Computed values

| crystal | symmetry | case | method | remark | result | experimental value |
|---|---|---|---|---|---|---|
| TiZrSnS6 | - | freestanding sheet | DFT-PBEsol | - | hole effective mass (harmonic mean over directions) 0.257 m0 | - |
| cubic barium titanium oxide | - | -0.75% biaxial strain in the (001) plane | optB88-vdW | - | hole effective mass (harmonic mean over directions) 1.128 m0; strain energy 1.510 meV/atom; average in-plane stress (σxx + σyy)/2 (tensile > 0) -2.515 GPa | - |
| SnPbTl2F6 | P4/mmm | - | DFT (LDA) | - | hole effective mass (harmonic mean over directions) 0.261 m0 | - |
| AlGa2InAs4 | P-4m2 | -1.2% uniaxial strain along [100] | DFT-PBEsol | - | hole effective mass (harmonic mean over directions) 0.073 m0; strain energy 1.089 meV/atom; uniaxial stress (tension positive) -1.217 GPa | - |
| TlInI2 | P4/mmm | - | DFT (LDA) | doubtful | hole effective mass (harmonic mean over directions) 0.232 m0 | - |
| Na3Cl2Br | P-6m2 | - | PW91 | - | hole effective mass (harmonic mean over directions) 1.148 m0; Voigt–Reuss–Hill shear modulus 8.99 GPa; Young's modulus (Voigt–Reuss–Hill average) 24.02 GPa; C11 39.18 GPa; C12 18.65 GPa | - |
| selenium | P3121 | - | DFT (LDA) | doubtful: the gap is so narrow that the bands may be inverted | hole effective mass (harmonic mean over directions) 0.141 m0 | hole mass 1.4 m_e (trigonal, density-of-states) |
| indium niobate | P-4m2 | at 2 GPa | DFT-PBEsol | - | hole effective mass (harmonic mean over directions) 1.514 m0 | - |
| PbZrBa2O6 | P4/mmm | - | DFT-PBE | doubtful | hole effective mass (harmonic mean over directions) 1.556 m0 | - |
| Li6AsPO8 | P23 | - | DFT (LDA) | - | hole effective mass (harmonic mean over directions) 1.880 m0 | - |
| SnTi2Pb3O9 | P4/mmm | - | DFT (r2SCAN) | doubtful | hole effective mass (harmonic mean over directions) 0.510 m0 | - |
| Bi3SbS3Te3 | R3m | -1% uniaxial strain along [1-100] | PBE+D3(BJ) | - | hole effective mass (harmonic mean over directions) 0.288 m0; strain energy 0.538 meV/atom; uniaxial stress (tension positive) -0.581 GPa | - |
| Ga3PAs2 | P3m1 | - | DFT-PBEsol | - | hole effective mass (harmonic mean over directions) 0.079 m0 | - |
| Sn2HfS6 | P-3m1 | -1% biaxial strain in the (0001) plane | DFT-PBEsol | - | hole effective mass (harmonic mean over directions) 0.361 m0 | - |
| B2NP | P-6m2 | - | GLLB-SC | - | hole effective mass (harmonic mean over directions) 0.118 m0 | - |
| Al2ZnP2I2 | C2 | -2% biaxial strain in the (001) plane | DFT-PBE | - | hole effective mass (harmonic mean over directions) 0.704 m0; strain energy 5.568 meV/atom; average in-plane stress (σxx + σyy)/2 (tensile > 0) -1.556 GPa | - |